{"formula": "amorphous indium zinc oxide with an atomic In:Zn ratio of 1:2", "case": "Zn atom (neighbours O at 1.89, 1.90, 2.07 and 2.12 Å; nearest metal Zn at 2.89 Å; 2.42 Å from the defect) at interstitial H (charge +1; as a hydroxyl; nearest metals Zn at 2.4 Å, Zn at 2.5 Å, In at 2.7 Å, In at 2.7 Å and Zn at 3.0 Å)", "xc": "HSE06 ΔSCF on r²SCAN geometries", "remark": "not checked against measurements; a learned potential made the glass; without the cell's charged background, about 0.2 eV higher per unit of positive charge", "Zn 2p core-level binding energy shift relative to the Zn average in the defect-free film [eV]": 0.52}
{"formula": "amorphous gallium zinc oxide with an atomic Ga:Zn ratio of 1:2", "case": "Zn atom (neighbours O at 1.90, 1.95 and 2.02 Å; H at 1.66 Å; nearest metal Zn at 2.81 Å; 1.66 Å from the defect) at an O vacancy holding one H (charge +1; as H on metal; the missing O was bonded to 4 Zn; nearest metals Zn at 1.7 Å, Zn at 2.0 Å, Zn at 2.2 Å, Zn at 2.7 Å and Zn at 3.2 Å)", "xc": "r²SCAN ΔSCF", "remark": "not checked against measurements; a learned potential made the glass; without the cell's charged background, about 0.2 eV higher per unit of positive charge", "Zn 2p core-level binding energy shift relative to the Zn average in the defect-free film [eV]": 0.35}
{"formula": "amorphous gallium zinc oxide with an atomic Ga:Zn ratio of 1:1", "case": "Zn atom (neighbours O at 1.84, 1.90 and 1.97 Å; nearest metal Ga at 3.05 Å), non-defective cell, melt-quench realization 3", "xc": "LAK ΔSCF on r²SCAN geometries", "remark": "not checked against measurements; a learned potential made the glass", "Zn 2p core-level binding energy shift relative to the Zn average in the defect-free film [eV]": 0.63}
{"formula": "In-Ga-Zn oxide (amorphous, 5:1:6 metal atomic ratio)", "case": "nearest metal to an H on metal at an O vacancy holding one H (charge -1; with two electrons trapped on metals)", "xc": "LAK ΔSCF on r²SCAN geometries", "remark": "not checked against measurements; a learned potential made the glass; without the cell's charged background, about 0.2 eV higher per unit of positive charge; most sites may ionize in a larger cell; some sites aren't minima in HSE06; some sites include a lasting rearrangement of the glass; most sites are probably less stable than at charge +1", "Zn 2p core-level shift (CLS) averaged over 13 Zn sites and referenced to the mean Zn binding energy in the defect-free film [eV]": 0.14, "lowest Zn 2p chemical shift from the mean zinc binding energy in the defect-free film (13 sites where the atom is zinc) [eV]": -0.14, "highest zinc 2p binding-energy shift among the 13 sites occupied by zinc, with that element's mean in the defect-free film taken as zero [eV]": 0.44}
{"formula": "In-Ga-Zn oxide (amorphous, 2:1:3 metal atomic ratio)", "case": "Zn atom (neighbours O at 1.92, 1.93 and 2.04 Å; H at 1.69 Å; nearest metal In at 2.76 Å; 1.69 Å from the defect) at an O vacancy holding one H (charge +1; as H on metal; the missing O was bonded to 1 In, 1 Ga and 1 Zn; nearest metals Zn at 1.9 Å, In at 2.2 Å, In at 3.0 Å, Zn at 3.1 Å and Zn at 3.1 Å)", "xc": "HSE06 ΔSCF on r²SCAN geometries", "remark": "not checked against measurements; a learned potential made the glass; includes a lasting rearrangement of the glass; without the cell's charged background, about 0.2 eV higher per unit of positive charge", "Zn 2p core-level binding energy shift relative to the Zn average in the defect-free film [eV]": 0.09}
{"formula": "low-density a-InGaZnO4 model with ρ = 5.24 g·cm⁻³", "case": "metal with a share of the trapped electrons at interstitial H (charge -1; with two electrons trapped on metals)", "xc": "r²SCAN ΔSCF", "remark": "not checked against measurements; a learned potential made the glass; without the cell's charged background, about 0.2 eV higher per unit of positive charge; some sites may ionize in a larger cell; most sites include a lasting rearrangement of the glass; most sites are probably less stable than at charge +1", "Zn 2p core-level shift (CLS) averaged over 5 Zn sites and referenced to the mean Zn binding energy in the defect-free film [eV]": 0.16, "lowest Zn 2p chemical shift from the mean zinc binding energy in the defect-free film (5 sites where the atom is zinc) [eV]": -0.19, "highest zinc 2p binding-energy shift among the 5 sites occupied by zinc, with that element's mean in the defect-free film taken as zero [eV]": 0.64}
{"formula": "amorphous indium zinc oxide with an atomic In:Zn ratio of 1:5", "case": "Zn atom (neighbours O at 1.95, 1.97 and 1.98 Å; H at 1.66 Å; nearest metal Zn at 2.92 Å; 1.66 Å from the defect) at an O vacancy with one H 2.6 Å away (charge +1; as H on metal; the missing O was bonded to 1 In and 3 Zn; the metals nearest to the vacant site are Zn at 2.4 Å, Zn at 2.6 Å, Zn at 2.7 Å, In at 2.9 Å and Zn at 3.1 Å)", "xc": "HSE06 ΔSCF on r²SCAN geometries", "remark": "not checked against measurements; a learned potential made the glass; includes a lasting rearrangement of the glass; without the cell's charged background, about 0.2 eV higher per unit of positive charge", "Zn 2p core-level binding energy shift relative to the Zn average in the defect-free film [eV]": 0.47}
{"formula": "amorphous gallium zinc oxide with an atomic Ga:Zn ratio of 1:5", "case": "Zn atom (neighbours O at 1.86, 2.07 and 2.14 Å; H at 1.61 Å; nearest metal Ga at 2.77 Å; 1.61 Å from the defect) at interstitial H (charge -1; as H on metal; nearest metals Zn at 1.6 Å, Zn at 1.8 Å, Zn at 3.1 Å, Zn at 3.2 Å and Ga at 3.3 Å)", "xc": "HSE06 ΔSCF on r²SCAN geometries", "remark": "not checked against measurements; a learned potential made the glass; usually not the lowest form at this charge; without the cell's charged background, about 0.2 eV higher per unit of positive charge", "Zn 2p core-level binding energy shift relative to the Zn average in the defect-free film [eV]": -0.12}
{"formula": "In-Ga-Zn oxide (amorphous, 3:1:1 metal atomic ratio)", "case": "Zn atom (neighbours O at 2.03, 2.06, 2.09, 2.12 and 2.22 Å; nearest metal In at 3.07 Å), non-defective cell, melt-quench realization 6", "xc": "r²SCAN ΔSCF", "remark": "not checked against measurements; a learned potential made the glass", "Zn 2p core-level binding energy shift relative to the Zn average in the defect-free film [eV]": 0.16}
{"formula": "amorphous gallium zinc oxide with an atomic Ga:Zn ratio of 2:1", "case": "Zn atom (neighbours O at 1.95, 1.97, 2.06 and 2.12 Å; nearest metal Ga at 2.84 Å; 3.94 Å from the defect) at an O vacancy (charge +2; the missing O was bonded to 3 Ga; nearest metals Ga at 2.5 Å, Ga at 3.3 Å, Zn at 3.3 Å, Zn at 3.4 Å and Ga at 3.5 Å)", "xc": "LAK ΔSCF on r²SCAN geometries", "remark": "not checked against measurements; a learned potential made the glass; includes a lasting rearrangement of the glass; without the cell's charged background, about 0.2 eV higher per unit of positive charge", "Zn 2p core-level binding energy shift relative to the Zn average in the defect-free film [eV]": 0.63}
{"formula": "amorphous In-Ga-Zn oxide (In:Ga:Zn = 1:1:2)", "case": "Zn atom (neighbours O at 1.96, 1.98 and 2.03 Å; H at 1.73 Å; nearest metal Ga at 2.75 Å; 1.73 Å from the defect) at interstitial H (charge -1; as H on metal; nearest metals Zn at 1.7 Å, In at 2.0 Å, In at 2.8 Å, Zn at 3.1 Å and Ga at 3.4 Å)", "xc": "HSE06 ΔSCF on r²SCAN geometries", "remark": "not checked against measurements; a learned potential made the glass; usually not the lowest form at this charge; without the cell's charged background, about 0.2 eV higher per unit of positive charge", "Zn 2p core-level binding energy shift relative to the Zn average in the defect-free film [eV]": -0.06}
{"formula": "In-Ga-Zn oxide (amorphous, 5:1:3 metal atomic ratio)", "case": "Zn atom (neighbours O at 2.00, 2.01, 2.03, 2.04 and 2.48 Å; nearest metal Zn at 2.80 Å), non-defective cell, melt-quench realization 6", "xc": "LAK ΔSCF on r²SCAN geometries", "remark": "not checked against measurements; a learned potential made the glass", "Zn 2p core-level binding energy shift relative to the Zn average in the defect-free film [eV]": 0.07}